Benchmark for Xe (P63/mmc)

Bulk modulus. Measurements give 4.3 GPa (hcp, high-pressure phase). Calculations give 6.03 GPa with rVV10, 4.19 GPa with vdW-DF3-opt2, 4.23 GPa with PET-MAD-S 1.6+D3(BJ) (machine-learned potential), 6.6 GPa with SevenNet-l3i5+D3(BJ) (machine-learned potential), 1.68 GPa with HSE06+D3, 2.93 GPa with r²SCAN+D3(BJ), 6.79 GPa with LDA and 3.23 GPa with rev-vdW-DF2.